Computed values

wurtzite gallium mononitride (space group P63mc, No. 186), Mn–Sn defect pair (Mn(Ga)–Sn(Ga)), charge +1, spin 2, about C1 symmetry, nucleus: Ga with 4 N at 1.94 to 1.95 Å, 3.12 Å from the atom with the most spin, mean of 2 alike / DD-PBE0 on HSE06 geometries / quadrupole coupling eQVzz/h of ⁶⁹Ga 3.73 MHz / net spin on the atom (in its Voronoi cell) 0.012 electrons